A neutral Hf self-interstitial in ordered Hf0.5Ti0.5Br3 [P-31m] (pure-element reservoirs, 24-atom supercell) was studied in MACE-MPA-0 (machine-learned potential) (remark: doubtful: it includes the strain energy of another functional's geometry), where its E_form equals 1.93 eV.
Within r2SCAN+SOC, a neutral Rh antisite on the Ti site in TiRh2Si [I4/mmm] (pure-element reservoirs, 32-atom supercell) (remark: doubtful: it includes the strain energy of another functional's geometry) is found to have an E_form of 1.68 eV.
A neutral Ni-on-P antisite in YbNi4P2 [P42/mnm] (28-atom cell, from the pure elements) was studied in GGA-PBEsol, where its E_form equals 2.89 eV.
A neutral Se-on-S antisite (site 2 of 5) in Zn8S5SeTe2 [P3m1] (48-atom cell, from the pure elements) was studied in LDA (remark: doubtful: it includes the strain energy of another functional's geometry), where its E_form equals 0.35 eV.
A neutral Sn antisite on the S site in PbSnSSe [P2/m] (pure-element reservoirs, 32-atom supercell) was studied in r²SCAN (remark: doubtful), where its E_form equals 2.09 eV.
Within SCAN+rVV10, a neutral Sc self-interstitial in Sc3Ag3InSe8 [R-3m] (pure-element reservoirs, 30-atom supercell) (remark: doubtful: it includes the strain energy of another functional's geometry) is found to have an E_form of -4.63 eV.
A neutral Pt self-interstitial in ordered PtS0.8Se1.2 [P-3m1] (pure-element reservoirs, 60-atom supercell) was studied in HSE06+D3(BJ) (remark: doubtful: it includes the strain energy of another functional's geometry), where its E_form equals 1.45 eV.
Within HSE06, a neutral Li vacancy (site 3 of 3) in Li3LuBr6 [C2] (pure-element reservoirs, 30-atom supercell) (remark: doubtful: it includes the strain energy of another functional's geometry) is found to have an E_form of 4.81 eV.
Within r²SCAN, a neutral Sr vacancy in Sr4PtAg [P4/mmm] (pure-element reservoirs, 24-atom supercell) (remark: doubtful) is found to have an E_form of 0.67 eV.
A neutral Hf antisite on the Zr site in Hf2Zr2VS10 [C2/m] (pure-element reservoirs, 30-atom supercell) was studied in r2SCAN+D3(BJ) (remark: doubtful: the cells may differ in a second way, such as a distortion that only some of them made, so their differences needn't come from the stated change), where its E_form equals 0.03 eV.
A neutral Pb antisite on the Te site (site 3 of 4) in Pb5SnS2Te4 [Pm] (pure-element reservoirs, 24-atom supercell) was studied in r²SCAN, where its E_form equals 2.48 eV.
A neutral Ba vacancy (8-fold site) in Ba4Mg5La [P4/mmm] (pure-element reservoirs, 40-atom supercell) was studied in PET-OMat-S (machine-learned potential), where its E_form equals 1.15 eV.
Within HSE06, a neutral Fr vacancy in FrK2NbO4 [I-42m] (pure-element reservoirs, 32-atom supercell) (remark: doubtful: it includes the strain energy of another functional's geometry) is found to have an E_form of 4.60 eV.
Within GGA-PBEsol, a neutral interstitial He atom in K2FeO6I [Fm-3m] (pure-element reservoirs, 40-atom supercell) (remark: not the ground state) is found to have an E_form of 1.62 eV.
A neutral Sn vacancy (next to 1 Ag and 6 Au) in Au5Ag3In6Sn2 [Pmm2] (pure-element reservoirs, 32-atom supercell) was studied in LDA (remark: doubtful: it includes the strain energy of another functional's geometry), where its E_form equals 1.89 eV.
Within GGA-PBEsol, a neutral interstitial H atom in BaNi4Ga6 [P-6m2] (pure-element reservoirs, 33-atom supercell) (remark: doubtful: a label or description may not fit the structure that was computed) is found to have an E_form of -0.02 eV.